compound; symmetry; system; method; remark; result
2H-AuAlO2; P63/mmc; +1% biaxial strain in the (0001) plane; DFT-PBEsol; doubtful; cell length c 12.23 angstrom
TiTaCAl; R3m; -3% uniaxial strain along [11-20]; DFT-PBE; -; "cell length c 21.24 angstrom; crystallographic density D_x 7.892 g cm⁻³; nearest-neighbor distance averaged over all atoms 2.309 angstrom; d_min(C–first shell) 2.084 angstrom; maximum distance from C to its first-shell neighbors 2.190 angstrom; mean strain normal to the load axis 0.693 %"